DFT results

## Li2TlCa4InO8 (P4mm, #99)
hybrid DFT (HSE06) results
calculated direct gap Eg^dir: 1.50 eV
calculated electronic band gap Eg with SOC included: 1.48 eV

## lithium thulium hafnium selenide (LiTmHfSe4) (P4_122, #91)
hybrid DFT (HSE06) results
remark: 4f levels left out
calculated direct gap Eg^dir: 2.00 eV